Relaxed structures from a DFT study of an N vacancy near the interface of Si3N4 on Si(111)

They can include metastable forms and reference structures, such as a clean host or a free molecule. Learned potentials proposed many of the starting structures, and made any amorphous part.

A periodic cell (H25N82Si172, net moment 1 μB), relaxed in r2SCAN:
279
Lattice="11.5491 0 0 0 13.3358 0 -0.9832 0.6514 26.3475" pbc="T T T"
Si 1.613 3.404 0.497
Si 7.428 6.517 0.452
Si 11.139 6.688 0.472
Si 3.615 6.933 0.558
Si 11.227 0.32 0.726
Si 5.277 3.611 0.704
Si 1.789 10.188 0.666
Si 5.679 10.217 0.719
Si 3.491 0.203 0.786
Si 9.318 10.246 0.926
Si 9.344 3.39 1.001
Si 7.497 0.195 1.147
Si 1.645 5.7 1.181
Si 11.315 9.006 1.26
Si 7.472 8.863 1.383
Si 5.444 5.771 1.525
Si 3.686 9.102 1.459
Si 1.575 12.402 1.493
Si 5.469 12.418 1.546
Si 3.487 2.397 1.579
Si 7.259 2.485 1.61
Si 9.32 5.67 1.595
Si 11.327 2.418 1.717
Si 9.438 12.427 1.8
Si 1.678 5.691 3.664
Si 11.33 9.012 3.715
Si 3.643 9.05 3.816
Si 7.455 8.981 3.785
Si 3.565 2.389 3.92
Si 7.392 2.418 3.946
Si 5.519 5.747 3.886
Si 9.357 5.71 3.93
Si 1.637 12.392 3.861
Si 5.494 12.411 3.884
Si 11.313 2.379 4.024
Si 9.436 12.39 4.079
Si 1.698 7.903 4.533
Si 3.573 4.619 4.631
Si 11.324 4.626 4.649
Si 9.403 7.947 4.616
Si 7.43 11.247 4.593
Si 3.581 11.269 4.606
Si 1.677 1.251 4.742
Si 5.492 1.284 4.714
Si 9.338 1.302 4.748
Si 7.423 4.623 4.715
Si 5.533 7.952 4.674
Si 11.34 11.206 4.683
Si 1.705 7.898 6.925
Si 3.605 11.264 6.949
Si -0.245 4.596 7.013
Si 3.599 4.586 7.014
Si 5.529 7.943 7.024
Si 9.388 7.929 6.977
Si -0.221 11.258 7.021
Si 7.426 11.269 6.965
Si 1.689 1.254 7.084
Si 5.523 1.273 7.063
Si 9.351 1.272 7.094
Si 7.452 4.604 7.057
Si -0.226 6.814 7.749
Si 1.704 10.132 7.711
Si 9.362 10.163 7.701
Si 1.664 3.491 7.838
Si 3.616 6.792 7.787
Si 7.448 6.829 7.79
Si 5.514 10.175 7.788
Si -0.252 13.498 7.841
Si 3.619 13.454 7.803
Si 5.54 3.496 7.861
Si 9.37 3.486 7.865
Si 7.421 13.476 7.866
Si 1.712 10.157 10.033
Si 9.364 10.158 10.02
Si -0.219 6.795 10.094
Si 3.645 6.753 10.149
Si 7.433 6.807 10.137
Si 5.521 10.17 10.148
Si 3.643 13.438 10.137
Si 1.658 3.484 10.21
Si 5.582 3.481 10.247
Si 9.362 3.455 10.242
Si -0.241 13.526 10.212
Si 7.424 13.464 10.26
Si -0.238 9.058 10.687
Si 3.621 2.332 10.835
Si 3.589 8.992 10.8
Si 7.464 9.043 10.833
Si 9.372 5.715 10.867
Si 9.392 12.336 10.886
Si 1.702 12.368 10.884
Si 1.696 5.718 10.976
Si -0.265 2.416 11.121
Si 5.565 5.694 11.096
Si 5.497 12.342 11.103
Si 7.462 2.326 11.171
Si -0.25 9.044 12.969
Si 3.615 2.313 13.133
Si 3.528 8.997 13.103
Si 9.379 5.777 13.185
Si 7.427 9.052 13.152
Si 9.417 12.301 13.211
Si 1.694 12.413 13.225
Si 1.796 5.743 13.352
Si 5.617 5.692 13.537
Si 5.446 12.303 13.537
Si -0.279 2.542 13.56
Si 7.49 2.279 13.655
Si 9.396 8.02 13.859
Si -0.167 11.194 13.91
Si 1.674 1.327 14.047
Si 1.571 7.993 13.975
Si 5.473 8.039 13.988
Si 7.48 11.216 14.023
Si 3.66 4.445 14.076
Si 3.453 11.083 14.1
Si -0.231 5.014 14.205
Si 9.555 1.029 14.29
Si 5.327 1.191 14.344
Si 7.66 4.638 14.341
H 7.65 11.018 15.496
N 9.72 8.22 15.573
N 5.422 8.595 15.63
N 3.524 3.869 15.688
N 1.097 8.347 15.688
N 3.088 10.379 15.719
N 0.177 11.142 15.674
N 1.949 1.428 15.76
H 7.077 2.171 15.805
N -0.522 5.875 15.808
H 9.403 9.112 15.941
N 9.86 13.541 15.853
N 8.1 4.83 16.04
N 4.776 1.228 16.07
H 6.139 8.191 16.229
Si 1.437 9.996 16.234
Si 3.335 2.234 16.321
Si -0.374 7.628 16.288
H 1.522 0.769 16.416
Si 9.732 5.046 16.646
Si 4.352 9.516 16.599
H -0.287 3.217 16.682
Si -0.596 12.338 16.657
N 7.138 2.273 16.818
N 10.282 3.417 16.85
Si 8.769 13.349 17.196
Si 7.1 3.97 17.26
Si 4.016 4.403 17.273
N 7.042 13.023 17.27
Si 5.936 1.16 17.381
N 5.622 4.644 17.501
H 3.23 7.62 17.523
H 8.259 7.991 17.541
H 3.229 12.104 17.505
N 5.22 10.555 17.643
H 1.977 5.442 17.659
N 9.652 11.889 17.677
N 3.67 8.498 17.792
N 0.607 12.962 17.77
N 3.251 2.883 17.893
N 2.916 5.535 18.032
N -0.632 8.312 18.011
Si 6.579 11.52 18.029
N 9.639 5.911 18.143
Si 9.649 2.731 18.275
H 0.155 13.715 18.295
N 9.383 1.051 18.42
Si 9.354 7.548 18.394
N 3.02 11.849 18.466
N 8.19 3.66 18.63
N 7.813 10.394 18.554
Si 1.359 11.804 18.849
N 5.109 1.441 19.02
H 10.027 5.434 18.95
Si 0.141 9.579 19.016
H 0.179 3.486 19.149
Si 4.403 11.091 19.135
Si 9.208 11.229 19.167
Si 4.453 8.359 19.307
N -0.6 2.903 19.426
N 6.147 8.113 19.367
N 5.782 12.088 19.434
H 7.326 1.121 19.533
Si 3.748 2.57 19.459
Si 3.051 5.587 19.743
Si 7.34 9.273 19.694
Si 8.676 0.694 19.935
H 1.696 1.572 19.955
N 8.503 7.811 19.996
N 10.287 10.172 20.05
Si 7.787 4.192 20.172
N 3.699 7.122 20.152
Si 5.543 13.587 20.176
N 4.045 4.174 20.276
N 6.603 5.428 20.283
N 1.241 9.099 20.304
N 4.155 9.787 20.279
N 8.556 12.359 20.323
N 2.445 1.983 20.509
N 1.491 6.149 20.515
Si 6.864 7.022 20.465
N 1.458 12.054 20.561
Si 2.187 7.726 20.802
H 9.1 7.92 20.823
N 9.279 4.54 20.933
Si 10.377 3.176 20.995
N 9.166 1.837 21.147
N 6.761 3.248 21.222
Si 5.497 4.431 21.216
N 7.194 9.958 21.232
N 4.358 12.99 21.296
Si 1.369 10.524 21.421
N 6.568 0.657 21.559
Si 7.736 11.571 21.739
Si 2.769 12.534 21.676
N 0.327 3.939 21.777
Si 10.197 10.116 21.81
Si 0.647 5.601 21.89
Si 7.603 1.972 21.963
Si 3.775 9.644 22.038
N 6.553 7.368 22.139
Si 2.084 1.969 22.223
N 2.699 8.275 22.366
N 2.767 10.944 22.361
Si 9.424 5.052 22.524
N 10.695 6.232 22.52
N 0.144 10.415 22.543
Si 6.61 8.985 22.56
N 9.116 11.194 22.631
Si 5.489 13.163 22.586
N 9.591 8.716 22.79
N 2.428 13.695 22.819
N 5.183 5.012 22.863
N 6.516 11.904 23.023
H 2.593 5.489 23.088
N 5.077 9.537 23.082
N 0.606 1.948 23.191
N 3.342 2.717 23.252
N 8.049 5.508 23.324
N 1.675 5.891 23.274
N 9.956 3.637 23.41
Si 6.458 6.128 23.384
Si 0.107 3.555 23.486
N 7.816 1.92 23.659
Si 10.47 7.487 23.663
Si 1.965 7.55 23.771
Si 8.899 9.947 23.822
N 4.974 0.604 24.03
Si 4.398 3.88 24
Si 3.311 1.109 24.056
N 7.281 9.551 24.102
Si 5.929 10.661 24.081
N 0.417 8.205 24.158
Si 0.192 9.942 24.202
Si 6.368 1.559 24.566
Si 9.128 2.683 24.582
Si 0.591 1.734 24.9
N 5.618 3.022 24.871
N 10.176 10.189 24.93
Si 8.347 5.705 25.006
H 3.911 7.97 24.952
H 2.054 11.168 24.981
N 9.674 6.876 25.138
N 0.635 3.511 25.166
H 6.302 3.699 25.208
N 6.726 6.46 25.152
N 2.963 7.667 25.161
H 4.935 12.27 25.226
N 10.356 1.481 25.347
H 3.327 5.56 25.326
N 1.146 10.832 25.278
H 10.15 11.124 25.319
N 2.167 1.028 25.401
N 3.865 4.703 25.393
N 5.034 11.265 25.379
N 8.535 4.041 25.599
H 7.677 13.35 25.594
H 8.138 11.295 25.839
N 7.091 0.795 25.865

A periodic cell (H25N82Si172, charge +1), relaxed in r2SCAN:
279
Lattice="11.5491 0 0 0 13.3358 0 -0.9832 0.6514 26.3475" pbc="T T T"
Si 7.431 6.521 0.438
Si 1.613 3.408 0.509
Si 11.141 6.694 0.481
Si 3.617 6.935 0.586
Si 11.231 0.319 0.727
Si 5.284 3.615 0.709
Si 1.787 10.193 0.668
Si 5.688 10.213 0.693
Si 3.5 0.205 0.792
Si 9.315 10.246 0.925
Si 9.351 3.391 0.992
Si 7.501 0.198 1.149
Si 1.641 5.702 1.197
Si 11.312 9.01 1.265
Si 7.47 8.861 1.378
Si 5.45 5.773 1.532
Si 3.685 9.111 1.463
Si 1.578 12.403 1.497
Si 5.472 12.41 1.539
Si 3.489 2.4 1.584
Si 7.263 2.487 1.611
Si 9.316 5.67 1.588
Si 11.324 2.414 1.724
Si 9.437 12.427 1.805
Si 1.658 5.687 3.678
Si 11.31 9.008 3.72
Si 3.625 9.049 3.822
Si 7.435 8.977 3.781
Si 3.546 2.383 3.926
Si 5.505 5.742 3.893
Si 9.335 5.701 3.928
Si 1.617 12.379 3.869
Si 5.467 12.397 3.886
Si 7.372 2.411 3.953
Si 11.29 2.369 4.033
Si 9.413 12.385 4.086
Si 1.676 7.902 4.541
Si 3.557 4.614 4.634
Si 9.379 7.939 4.61
Si 7.404 11.242 4.592
Si 3.554 11.257 4.635
Si 1.656 1.236 4.741
Si 5.469 1.271 4.718
Si 7.403 4.616 4.724
Si 11.299 4.619 4.652
Si 5.515 7.95 4.673
Si 11.314 11.197 4.693
Si 9.313 1.295 4.765
Si 1.669 7.893 6.937
Si 3.571 4.577 7.015
Si 11.269 4.585 7.018
Si 5.501 7.94 7.023
Si 9.349 7.919 6.972
Si 3.559 11.24 6.992
Si 11.281 11.242 7.034
Si 7.382 11.264 6.963
Si 1.653 1.226 7.082
Si 5.484 1.256 7.073
Si 9.31 1.262 7.119
Si 7.419 4.595 7.069
Si -0.267 6.807 7.746
Si 9.305 10.149 7.701
Si 1.633 3.464 7.809
Si 3.589 6.789 7.781
Si 7.412 6.823 7.795
Si 1.64 10.114 7.762
Si 5.488 10.161 7.813
Si 3.58 13.434 7.826
Si 5.506 3.482 7.865
Si 9.335 3.482 7.882
Si -0.292 13.48 7.854
Si 7.377 13.461 7.888
Si 9.268 10.147 10.021
Si -0.274 6.783 10.09
Si 3.611 6.753 10.139
Si 7.381 6.799 10.146
Si 1.609 10.129 10.102
Si 1.622 3.441 10.167
Si 5.481 10.155 10.182
Si 3.588 13.407 10.166
Si -0.296 13.498 10.227
Si 9.318 3.447 10.266
Si 5.539 3.462 10.253
Si 7.359 13.44 10.293
Si -0.384 9.03 10.74
Si 3.581 2.308 10.841
Si 3.535 8.997 10.8
Si 1.661 5.673 10.886
Si 9.32 5.723 10.876
Si 7.414 9.01 10.912
Si 1.641 12.347 10.931
Si 9.329 12.314 10.908
Si -0.3 2.394 11.103
Si 5.52 5.679 11.097
Si 7.418 2.308 11.18
Si 5.428 12.313 11.162
Si -0.406 8.998 13.047
Si 3.593 2.281 13.14
Si 3.461 8.997 13.093
Si 1.803 5.657 13.222
Si 9.35 5.758 13.207
Si 9.342 12.261 13.236
Si 7.346 9.026 13.27
Si 1.608 12.395 13.282
Si -0.302 2.505 13.529
Si 5.596 5.678 13.539
Si 5.327 12.245 13.621
Si 7.455 2.236 13.657
Si 1.505 7.892 13.736
Si 5.361 8.012 14.031
Si -0.245 11.156 13.962
Si 1.651 1.323 14.078
Si 3.659 4.419 14.065
Si -0.207 4.959 14.1
Si 9.258 7.946 14.106
Si 7.395 11.207 14.087
Si 3.28 11.02 14.228
Si 9.535 1.002 14.282
Si 7.648 4.594 14.321
Si 5.294 1.161 14.364
N 1.007 8.195 15.389
H 7.599 11.01 15.557
N 3.519 3.907 15.696
N -0.462 5.815 15.703
N 5.231 8.538 15.676
N 0.071 11.03 15.729
N 1.929 1.476 15.789
H 7.133 2.168 15.832
N 9.87 13.541 15.85
N 2.849 10.285 15.851
N 8.176 4.806 16.012
N 4.762 1.258 16.087
N 9.569 8.113 16.16
Si 1.182 9.711 16.212
Si 3.33 2.275 16.333
H 5.905 8.099 16.299
H 9.587 9.135 16.265
H 1.527 0.798 16.444
Si -0.219 7.492 16.373
Si 9.838 4.967 16.553
H -0.206 3.14 16.673
Si 4.209 9.513 16.656
Si -0.597 12.328 16.667
N 7.149 2.293 16.844
N 10.377 3.382 16.867
Si 7.142 3.988 17.243
H 7.303 7.151 17.238
N 7.035 13.051 17.235
Si 8.77 13.367 17.189
Si 4.051 4.443 17.272
Si 5.933 1.186 17.385
N 5.67 4.694 17.447
H 3.261 12.237 17.539
H 3.175 7.61 17.608
N 0.314 8.837 17.579
N 5.15 10.587 17.621
H 2.021 5.441 17.678
Si 8.673 7.351 17.693
N 9.648 11.908 17.676
N 0.613 12.998 17.75
N 3.282 2.932 17.903
N 9.85 6.143 17.897
N 3.56 8.518 17.871
N 2.956 5.579 18.047
Si 6.546 11.541 17.966
H 0.183 0.468 18.211
Si 9.705 2.745 18.299
N 9.384 1.075 18.413
N 7.794 10.392 18.44
N 3.059 12.001 18.505
N 8.287 3.779 18.593
H 9.942 5.765 18.837
Si 1.402 11.909 18.883
N 5.126 1.467 19.023
Si 0.326 9.74 19.049
Si 9.205 11.199 19.129
H 0.217 3.487 19.191
Si 4.401 11.155 19.151
N 6.056 8.152 19.334
Si 4.378 8.411 19.353
N 5.816 12.105 19.409
H 7.339 1.107 19.519
Si 3.763 2.596 19.468
N -0.557 2.891 19.456
N 8.399 7.807 19.497
Si 7.288 9.289 19.583
Si 3.062 5.62 19.768
Si 8.691 0.687 19.928
H 1.722 1.584 19.97
H 9.27 7.847 20.024
N 10.323 10.124 19.971
Si 7.83 4.221 20.162
N 6.616 5.432 20.224
N 3.7 7.147 20.216
Si 5.571 13.604 20.167
N 4.064 4.201 20.277
N 4.136 9.855 20.296
N 8.567 12.337 20.284
Si 6.818 7.036 20.371
N 1.292 9.16 20.366
N 2.468 2.009 20.515
N 1.486 6.179 20.521
N 1.488 12.102 20.601
N 9.321 4.569 20.919
Si 2.184 7.752 20.856
Si 10.405 3.181 21.023
N 9.18 1.842 21.132
N 7.244 9.928 21.148
N 6.803 3.272 21.199
Si 5.525 4.445 21.202
N 4.391 12.987 21.282
N 6.587 0.679 21.548
Si 1.399 10.577 21.479
Si 7.766 11.544 21.695
Si 2.805 12.569 21.698
N 0.371 3.945 21.789
Si 10.223 10.059 21.768
Si 0.679 5.607 21.912
Si 7.625 1.985 21.956
N 6.618 7.362 22.061
Si 3.781 9.678 22.059
Si 2.108 2 22.233
N 2.707 8.312 22.407
N 2.795 10.989 22.416
Si 9.452 5.065 22.521
Si 6.653 8.979 22.497
N 0.144 10.422 22.546
N -0.816 6.221 22.551
N 9.144 11.159 22.571
Si 5.524 13.166 22.574
N 5.217 5.032 22.845
N 9.624 8.695 22.772
N 2.467 13.733 22.825
N 5.122 9.523 23.037
N 6.545 11.886 22.974
H 2.642 5.528 23.091
N 0.626 1.954 23.197
N 3.37 2.743 23.257
N 8.078 5.516 23.319
N 1.717 5.914 23.28
N 9.97 3.618 23.373
Si 6.496 6.144 23.355
Si 0.124 3.558 23.494
N 7.835 1.922 23.65
Si 10.491 7.485 23.676
Si 1.98 7.569 23.803
Si 8.929 9.935 23.785
N 5.007 0.608 24.017
Si 4.428 3.904 23.999
N 7.314 9.535 24.046
Si 5.965 10.643 24.047
Si 3.345 1.135 24.064
N 0.428 8.216 24.178
Si 0.191 9.953 24.209
Si 6.391 1.57 24.563
Si 9.147 2.682 24.574
Si 0.609 1.738 24.906
N 5.646 3.037 24.86
N 10.171 10.195 24.922
Si 8.36 5.714 25.005
H 3.932 7.941 24.99
H 2.046 11.189 24.982
N 6.739 6.476 25.128
N 9.685 6.883 25.145
N 0.636 3.521 25.172
H 6.328 3.708 25.21
N 2.973 7.676 25.193
H 4.964 12.25 25.193
N 10.37 1.483 25.346
H 3.331 5.56 25.333
N 1.14 10.85 25.28
H 10.132 11.129 25.312
N 5.07 11.246 25.349
N 2.192 1.044 25.404
N 3.89 4.718 25.394
N 8.557 4.045 25.587
H 7.686 13.358 25.6
H 8.129 11.29 25.836
N 7.107 0.81 25.867

A periodic cell (H25N82Si172, charge +1), relaxed in r2SCAN:
279
Lattice="11.5491 0 0 0 13.3358 0 -0.9832 0.6514 26.3475" pbc="T T T"
Si 1.615 3.398 0.495
Si 7.431 6.514 0.453
Si 11.144 6.69 0.468
Si 3.619 6.932 0.558
Si 11.227 0.315 0.729
Si 5.279 3.606 0.706
Si 1.79 10.188 0.66
Si 5.686 10.214 0.718
Si 3.495 0.197 0.782
Si 9.323 10.242 0.924
Si 9.351 3.388 0.994
Si 7.497 0.189 1.15
Si 1.647 5.697 1.176
Si 11.32 9.004 1.265
Si 7.476 8.86 1.385
Si 5.445 5.769 1.524
Si 3.687 9.102 1.455
Si 1.577 12.4 1.493
Si 5.471 12.413 1.549
Si 3.488 2.393 1.578
Si 7.264 2.482 1.606
Si 9.325 5.668 1.59
Si 11.329 2.415 1.717
Si 9.439 12.423 1.803
Si 1.677 5.693 3.663
Si 11.33 9.015 3.719
Si 7.455 8.983 3.789
Si 3.642 9.053 3.815
Si 3.563 2.391 3.921
Si 7.392 2.42 3.944
Si 5.518 5.749 3.886
Si 9.358 5.712 3.928
Si 1.636 12.395 3.864
Si 5.492 12.41 3.889
Si 11.311 2.381 4.026
Si 9.433 12.39 4.083
Si 1.698 7.905 4.533
Si 3.572 4.622 4.632
Si 11.323 4.629 4.649
Si 9.403 7.949 4.617
Si 7.428 11.248 4.599
Si 3.578 11.271 4.61
Si 1.675 1.255 4.745
Si 5.491 1.286 4.714
Si 9.336 1.304 4.748
Si 7.422 4.626 4.712
Si 5.531 7.955 4.674
Si 11.338 11.208 4.687
Si 1.702 7.903 6.928
Si -0.248 4.603 7.015
Si 3.595 4.595 7.018
Si 5.525 7.949 7.026
Si 9.386 7.934 6.981
Si -0.226 11.262 7.026
Si 3.6 11.269 6.954
Si 7.422 11.271 6.974
Si 1.685 1.262 7.09
Si 5.519 1.278 7.064
Si 9.346 1.277 7.096
Si 7.449 4.61 7.055
Si 1.699 10.136 7.716
Si 9.359 10.165 7.711
Si 1.661 3.502 7.842
Si -0.228 6.82 7.754
Si 3.612 6.803 7.796
Si 7.444 6.834 7.79
Si 5.507 10.179 7.794
Si -0.257 13.503 7.843
Si 3.614 13.46 7.805
Si 5.536 3.503 7.859
Si 9.365 3.492 7.862
Si 7.416 13.48 7.869
Si 1.702 10.165 10.041
Si 9.358 10.161 10.034
Si -0.223 6.802 10.101
Si 7.427 6.815 10.138
Si 3.635 13.446 10.14
Si 1.654 3.499 10.216
Si 5.575 3.491 10.245
Si 9.354 3.464 10.239
Si 3.639 6.768 10.165
Si 5.512 10.178 10.157
Si -0.25 13.535 10.215
Si 7.415 13.47 10.266
Si -0.241 9.062 10.707
Si 3.615 2.342 10.834
Si 3.576 9.011 10.823
Si 7.453 9.048 10.841
Si 9.366 5.723 10.868
Si 9.385 12.342 10.891
Si 1.693 12.376 10.884
Si 1.693 5.734 10.993
Si -0.271 2.428 11.115
Si 5.561 5.703 11.1
Si 5.486 12.349 11.11
Si 7.455 2.335 11.165
Si -0.264 9.048 12.996
Si 3.608 2.327 13.131
Si 3.509 9.02 13.136
Si 9.369 5.785 13.186
Si 7.406 9.061 13.161
Si 9.396 12.314 13.218
Si 1.676 12.43 13.228
Si 1.792 5.76 13.378
Si -0.288 2.555 13.549
Si 5.611 5.7 13.541
Si 7.478 2.291 13.644
Si 5.432 12.316 13.55
Si 9.373 8.025 13.868
Si -0.183 11.209 13.907
Si 1.665 1.346 14.042
Si 1.562 8.013 14.022
Si 5.452 8.043 14.002
Si 7.462 11.221 14.037
Si 3.657 4.455 14.085
Si 3.426 11.116 14.134
Si -0.24 5.018 14.202
Si 9.546 1.05 14.282
Si 5.32 1.206 14.341
Si 7.654 4.641 14.342
H 7.638 11.018 15.51
N 9.699 8.217 15.586
N 5.38 8.594 15.648
N 3.529 3.873 15.694
N 0.173 11.174 15.695
N 1.943 1.444 15.755
H 7.103 2.14 15.799
N -0.529 5.868 15.818
N 1.068 8.384 15.767
N 3.036 10.408 15.784
N 9.859 13.569 15.853
N 8.107 4.806 16.041
H 9.376 9.104 15.961
N 4.771 1.232 16.072
H 6.101 8.199 16.248
Si 1.39 10.037 16.222
Si 3.333 2.24 16.322
Si -0.411 7.604 16.299
H 1.478 0.826 16.417
Si 9.732 5.014 16.647
Si 4.328 9.521 16.624
H -0.276 3.192 16.684
Si -0.614 12.374 16.653
N 7.163 2.242 16.812
N 10.296 3.395 16.862
Si 8.756 13.371 17.189
Si 7.114 3.94 17.261
Si 4.028 4.396 17.277
N 7.039 13.013 17.257
Si 5.936 1.154 17.373
N 5.636 4.611 17.505
H 3.218 7.622 17.532
H 8.218 7.918 17.533
H 3.389 12.243 17.5
H 1.998 5.435 17.661
N 5.223 10.551 17.655
N 9.648 11.898 17.658
N 3.624 8.515 17.812
N 0.585 13.003 17.785
N 3.245 2.88 17.898
N 2.937 5.539 18.032
N -0.673 8.217 18.023
Si 6.603 11.505 18.018
N 9.614 5.851 18.157
Si 9.662 2.718 18.291
H 0.104 13.726 18.333
N 9.4 1.037 18.43
Si 9.3 7.475 18.4
N 7.835 10.366 18.533
N 3.137 11.998 18.453
N 8.191 3.625 18.637
Si 1.499 11.963 18.801
N 5.118 1.432 19.014
H 10.036 5.391 18.957
Si 0.104 9.429 19.011
Si 9.221 11.223 19.139
H 0.148 3.533 19.174
Si 4.45 11.114 19.157
Si 4.446 8.364 19.31
N -0.585 2.888 19.444
N 6.137 8.106 19.357
N 5.843 12.077 19.444
H 7.333 1.086 19.521
Si 3.751 2.555 19.457
Si 3.069 5.576 19.745
Si 7.339 9.258 19.682
Si 8.686 0.676 19.939
H 1.598 1.837 19.923
N 8.49 7.792 19.994
N 10.344 10.18 20.001
Si 7.792 4.178 20.173
N 3.713 7.116 20.157
Si 5.579 13.587 20.167
N 4.055 4.162 20.272
N 6.607 5.414 20.28
N 1.245 9.073 20.277
N 4.149 9.802 20.27
N 8.576 12.336 20.307
N 2.432 1.959 20.496
N 1.504 6.134 20.515
Si 6.842 7.01 20.466
N 1.481 12.022 20.501
Si 2.202 7.705 20.805
H 9.088 7.894 20.822
N 9.287 4.529 20.929
Si 10.379 3.16 21.019
N 9.17 1.818 21.151
N 6.769 3.236 21.225
Si 5.504 4.416 21.221
N 7.196 9.945 21.216
N 4.374 12.978 21.268
Si 1.38 10.505 21.389
N 6.584 0.645 21.556
Si 7.74 11.558 21.721
Si 2.786 12.537 21.654
N 0.35 3.924 21.782
Si 10.216 10.109 21.79
Si 0.664 5.586 21.897
Si 7.612 1.963 21.971
Si 3.779 9.649 22.038
N 6.54 7.359 22.135
Si 2.076 1.965 22.215
N 2.765 10.949 22.332
N 2.696 8.287 22.356
Si 9.428 5.047 22.52
N -0.84 6.217 22.519
N 0.161 10.416 22.515
Si 6.61 8.977 22.551
N 9.127 11.181 22.599
Si 5.498 13.151 22.576
N 9.61 8.707 22.757
N 2.433 13.687 22.797
N 5.186 5.001 22.862
N 6.527 11.893 23.009
H 2.615 5.494 23.092
N 5.081 9.54 23.074
N 0.601 1.927 23.189
N 3.34 2.706 23.245
N 8.056 5.511 23.318
N 1.696 5.897 23.271
N 9.957 3.614 23.385
Si 6.46 6.119 23.388
Si 0.11 3.535 23.488
N 7.819 1.908 23.663
Si 10.482 7.481 23.655
Si 1.974 7.553 23.772
Si 8.91 9.934 23.797
Si 3.31 1.098 24.046
Si 4.396 3.868 24.001
N 4.975 13.928 24.012
N 0.426 8.21 24.139
N 7.293 9.541 24.082
Si 5.943 10.657 24.078
Si 0.204 9.946 24.188
Si 6.367 1.546 24.566
Si 9.132 2.674 24.581
Si 0.59 1.717 24.9
N 5.615 3.007 24.866
N 10.183 10.182 24.902
Si 8.355 5.707 25.003
H 3.921 7.971 24.955
H 2.057 11.178 24.979
N 6.73 6.457 25.148
N 9.681 6.882 25.128
N 0.635 3.499 25.161
H 6.295 3.684 25.212
N 2.971 7.674 25.159
H 4.957 12.266 25.226
N 10.355 1.473 25.346
H 3.324 5.547 25.325
N 1.148 10.838 25.267
H 10.146 11.108 25.313
N 2.17 1.013 25.392
N 3.866 4.695 25.391
N 5.05 11.259 25.376
N 8.55 4.04 25.589
H 7.678 13.338 25.599
H 8.147 11.285 25.834
N 7.08 0.776 25.863
